crystal; space group; case; functional; remark; E_vac − EF [eV]
Mg3Ir2Ag; P4/mmm; (110) surface, 4.5 Å film; DFT (r2SCAN); -; 3.4
V2AlC; -; (11-20) film, about 7 Å thick (on the ordered crystal's own axes), with Sn for the outermost Al; DFT (LDA); -; 4.2
RuPtP; -; (110) film, about 8 Å thick, with Ir for the outermost Pt; vdW-DF-cx; -; 5.0
Au3CuIn; -; thin (100)-oriented layer, about 8 Å thick (on the ordered crystal's own axes), with Ag for the outermost In; hybrid DFT (HSE06); -; 4.7
AgCu4 (110); #139; 3.8 Å film; GAM; -; 4.4
Y3Pt (100); #62; 7.0 Å film; SOGGA; -; 2.5
Ni5Ga2Sb (100); #139; 5.6 Å film; r2SCAN+rVV10; -; 4.7
CrMo2CN2; P-6m2; (11-20) surface, 8.5 Å film; r2SCAN+rVV10; -; 4.5
MgLaCu2Al (100); #119; 8.3 Å film; hybrid DFT (HSE06); -; 3.4
ReSeTe (001); #216; 5.1 Å film; HSE03+SOC; -; 4.8
Cu8Se (100); #139; 15.6 Å film; DFT (r2SCAN); doubtful: the cells may differ in a second way, such as a distortion that only some of them made, so their differences needn't come from the stated change; 5.0
HfTa4C5 (110); #87; 10.0 Å film; hybrid DFT (HSE06); -; 3.8
ScRhCoIn (110); #216; 8.8 Å film; DFT (PBEsol); -; 4.2
Mg4La2PtCu (010); #38; 10.8 Å film; optB86b-vdW; -; 3.4
NbFeP; Pnma; (010) surface, 3.6 Å film; DFT (LDA); doubtful; 4.5
Pt3Ag7 (110); #25; 9.2 Å film; HSE12s; -; 4.7
TaCrGe; P-62m; (10-10) surface, 11.6 Å film; hybrid DFT (HSE06); doubtful; 4.3
Au2Ag3; Immm; (010) surface, 8.2 Å film; MS-B86bl; -; 4.3
V3Mo2Rh; P4/mmm; (101) surface, 8.6 Å film; HISS; -; 3.6
In3Se4; -; 2D slab; r2SCAN+SOC; doubtful; 5.1
Nb3C2; R-3c; (0001) surface, 7.5 Å film; DFT (r2SCAN); -; 4.7
Ca3Ag3AsSb2 (10-10); #189; 19.0 Å film; DFT (PBEsol); -; 3.0
Fe3B2; P4/mbm; (101) surface, 5.0 Å film; DFT (PBEsol); -; 4.5
Rh2PtIn (100); #139; 8.0 Å film; r2SCAN+SOC; -; 4.9